{"compound": "unmodified ruthenium (0001)", "system": "ordered monolayer of the phosphonic acid C12H27O3P (R-PO(OH)2 → RPO3* + H2, R = dodecyl), 4.54 molecules per square nanometre, with 2 in the computational cell", "method": "optB88-vdW on rev-vdW-DF2 geometries", "remark": "this kind of calculation missed its lab check; such changes were mostly too negative; noisy by about 0.05 eV", "work function difference (coated minus uncoated) [eV]": -1.16}
{"compound": "clean monoclinic HfO2(-111)", "system": "ordered monolayer of the carboxylic acid C11H5F17O2 (R-COOH → RCOO* + H*, R = 1H,1H,2H,2H-perfluorodecyl, H* on a surface anion), 2.29 molecules per square nanometre, with 1 in the computational cell", "method": "BEEF-vdW on rev-vdW-DF2 geometries", "remark": "this kind of calculation missed its lab check; such changes were mostly too negative", "work function shift ΔΦ on coating (vacuum-level step, excluding band bending) [eV]": -1.44}
{"compound": "bare (111) surface of Cu2O", "system": "ordered monolayer of the phosphonic acid C10H6F17O3P (R-PO(OH)2 → RPO3H* + H*, R = 1H,1H,2H,2H-perfluorodecyl, H* on a surface anion), 2.15 molecules per square nanometre, with 2 in the computational cell", "method": "rev-vdW-DF2", "remark": "this kind of calculation missed its lab check; such changes were mostly too negative; a non-stoichiometric surface may be more stable; a proton has passed between the heads, so the equation gives their average form; includes a rearrangement of the surface", "work function shift ΔΦ on coating (vacuum-level step, excluding band bending) [eV]": 0.20}
{"compound": "unmodified copper (111)", "system": "ordered monolayer of the thiol C11H22S (R-SH → RS* + ½ H2, R = undec-10-enyl), 3.64 molecules per square nanometre, with 1 in the computational cell", "method": "rev-vdW-DF2", "remark": "this kind of calculation missed its lab check; without the metal adatoms that real thiolates bind; such changes were mostly too negative", "work function difference (coated minus uncoated) [eV]": -0.79}
{"compound": "bare monoclinic ZrO2(-111)", "system": "ordered monolayer of the carboxylic acid C3H6O2 (R-COOH → RCOO* + H*, R = ethyl, H* on a surface anion), 2.25 molecules per nm², 1 per cell", "method": "BEEF-vdW on rev-vdW-DF2 geometries", "remark": "this kind of calculation missed its lab check; such changes were mostly too negative", "work function shift ΔΦ on coating (vacuum-level step, excluding band bending) [eV]": -1.38}
{"compound": "unmodified molybdenum (110)", "system": "ordered monolayer of the carboxylic acid C13H23F3O2 (R-COOH → RCOO* + ½ H2, R = 12,12,12-trifluorododecyl), 3.58 molecules per square nanometre, with 1 in the computational cell", "method": "BEEF-vdW on rev-vdW-DF2 geometries", "remark": "this kind of calculation missed its lab check; such changes were mostly too negative; a carboxylate has bent over, and binds through its carbon too", "work function difference (coated minus uncoated) [eV]": 0.18}
{"compound": "unmodified tantalum (110)", "system": "ordered monolayer of the phosphonic acid C10H6F17O3P (R-PO(OH)2 → RPO3H* + ½ H2, R = 1H,1H,2H,2H-perfluorodecyl), 2.61 molecules per square nanometre, with 1 in the computational cell", "method": "BEEF-vdW on rev-vdW-DF2 geometries", "remark": "this kind of calculation missed its lab check; such changes were mostly too negative", "work function difference (coated minus uncoated) [eV]": -0.93}
{"compound": "unmodified tungsten (110)", "system": "ordered monolayer of the phosphonic acid C8H19O3P (R-PO(OH)2 → RPO3* + H2, R = octyl), 3.54 molecules per square nanometre, with 1 in the computational cell", "method": "rev-vdW-DF2", "remark": "this kind of calculation missed its lab check; such changes were mostly too negative", "work function difference (coated minus uncoated) [eV]": -1.63}
{"compound": "bare anatase TiO2(101)", "system": "ordered monolayer of the sulfonic acid C6H6O3S (R-SO3H → RSO3* + H*, R = phenyl, H* on a surface anion), 5.17 molecules per nm², 2 per cell", "method": "r²SCAN+rVV10 on rev-vdW-DF2 geometries", "remark": "this kind of calculation missed its lab check; such changes were mostly too negative", "work function shift ΔΦ on coating (vacuum-level step, excluding band bending) [eV]": -1.27}
{"compound": "pristine (0001) face of the α polymorph of Al2O3", "system": "ordered monolayer of the carboxylic acid C5H10O2 (R-COOH → RCOO* + H*, R = butyl, H* on a surface anion), 5.11 molecules per square nanometre, with 1 in the computational cell", "method": "r²SCAN+rVV10 on rev-vdW-DF2 geometries", "remark": "this kind of calculation missed its lab check; such changes were mostly too negative", "work function shift ΔΦ on coating (vacuum-level step, excluding band bending) [eV]": -0.29}
{"compound": "bare TiN(100)", "system": "ordered monolayer of the alkyne C14H26 (R-C≡CH → RCC* + ½ H2, R = dodecyl), 3.2 molecules per nm², 2 per cell", "method": "optB88-vdW on rev-vdW-DF2 geometries", "remark": "this kind of calculation missed its lab check; such changes were mostly too negative; noisy by about 0.05 eV", "work function difference (coated minus uncoated) [eV]": 0.76}
{"compound": "bare (10-10) surface of GaN", "system": "ordered monolayer of the thiol C12H26S (R-SH → RS* + H*, R = dodecyl, H* on a surface anion), 2.43 molecules per square nanometre, with 2 in the computational cell", "method": "rev-vdW-DF2", "remark": "this kind of calculation missed its lab check; such changes were mostly too negative", "work function shift ΔΦ on coating (vacuum-level step, excluding band bending) [eV]": -0.36}
{"compound": "4H-SiC(0001), with one OH on each top Si atom", "system": "ordered monolayer of the aminosilane C22H49NSi (O-H* + R-SiMe2(NMe2) → O-SiMe2R* + HNMe2, R = octadecyl), 2.04 molecules per square nanometre, with 1 in the computational cell", "method": "BEEF-vdW on rev-vdW-DF2 geometries", "remark": "this kind of calculation missed its lab check; on the hexagonally stacked one of this polytype's two terraces; such changes were mostly too negative", "work function shift ΔΦ on coating (vacuum-level step, excluding band bending) [eV]": 0.00}
{"compound": "unmodified iridium (111)", "system": "ordered monolayer of the thiol C8H18S (R-SH → RS* + ½ H2, R = octyl), 5.24 molecules per square nanometre, with 1 in the computational cell", "method": "r²SCAN+rVV10 on rev-vdW-DF2 geometries", "remark": "this kind of calculation missed its lab check; such changes were mostly too negative", "work function difference (coated minus uncoated) [eV]": -2.34}
{"compound": "bare (10-10) surface of AlN", "system": "ordered monolayer of the thiol C18H38S (R-SH → RS* + H*, R = octadecyl, H* on a surface anion), 2.59 molecules per square nanometre, with 2 in the computational cell", "method": "BEEF-vdW on rev-vdW-DF2 geometries", "remark": "this kind of calculation missed its lab check; such changes were mostly too negative", "work function shift ΔΦ on coating (vacuum-level step, excluding band bending) [eV]": -0.61}
{"compound": "unmodified silver (111)", "system": "ordered monolayer of the thiol C2H6S (R-SH → RS* + ½ H2, R = ethyl), 4.63 molecules per square nanometre, with 1 in the computational cell", "method": "r²SCAN+rVV10 on rev-vdW-DF2 geometries", "remark": "this kind of calculation missed its lab check; without the metal adatoms that real thiolates bind; such changes were mostly too negative", "work function difference (coated minus uncoated) [eV]": -0.62}